Simulation summary

## Hf4TaC5 (space group R-3m)
PBEsol results
DOS within ~0.2 eV of EF: 0.211 states/eV per atom

## ordered Hf₀.₅Zr₀.₅NbN₂ (space group Pmm2), -2% isotropic strain within the (001) plane
optB88-vdW results
DOS within ~0.2 eV of EF: 0.431 states/eV per atom

## Cu1 O2 Sn1, 2D sheet
PBE results
remark: doubtful
DOS within ~0.2 eV of EF: 0.224 states/eV per atom

## Co2 Mn1 Ti1 (space group Fm3̄m)
LDA results
DOS within ~0.2 eV of EF: 0.561 states/eV per atom
average electron speed at the Fermi level: 2.567 10⁵ m/s
spin polarization P close to the Fermi level: 23.88 %
highest spin moment of any atom: 2.835 Bohr magnetons

## Be2Ir4GaAl (space group R-3m), -1.6% biaxial strain in the (0001) plane
LDA results
DOS within ~0.2 eV of EF: 0.270 states/eV per atom

## Hf1 Pt1 Se2 Te2 (space group Pm)
r2SCAN+rVV10 results
DOS within ~0.2 eV of EF: 0.195 states/eV per atom

## Hf1 O4 V1 (space group Cmmm), -0.8% uniaxial strain parallel to [100]
PBEsol results
DOS within ~0.2 eV of EF: 0.564 states/eV per atom
spin polarization P close to the Fermi level: 99.99 %
highest spin moment of any atom: 1.014 Bohr magnetons
energy difference ΔE with respect to the unstrained lattice: 0.718 meV/atom
tension-positive uniaxial stress: -2.696 GPa

## Mn1 Mo1 (space group Cmmm)
PBE results
DOS within ~0.2 eV of EF: 0.983 states/eV per atom
average electron speed at the Fermi level: 4.246 10⁵ m/s
spin polarization P close to the Fermi level: 39.29 %
highest spin moment of any atom: 1.643 Bohr magnetons

## C3 Ge1 Si3 Sn1 (space group Cm), +2.25% isotropic strain within the (001) plane
PBEsol results
DOS within ~0.2 eV of EF: 0.112 states/eV per atom
energy difference ΔE with respect to the unstrained lattice: 11.25 meV/atom
mean biaxial stress (tension positive): 5.525 GPa

## Ni2InSb (space group P21), at 4 GPa
LDA results
DOS within ~0.2 eV of EF: 0.433 states/eV per atom

## Mn1 Se3 Sn1 (space group R3)
WC results
DOS within ~0.2 eV of EF: 0.417 states/eV per atom
spin polarization P close to the Fermi level: 14.48 %
highest spin moment of any atom: 4.064 Bohr magnetons

## ordered Hf₁.₅Zr₁.₅C₂ (space group P3m1), cell parameters taken from Hf₃Ti₃C₄
PBEsol results
DOS within ~0.2 eV of EF: 0.175 states/eV per atom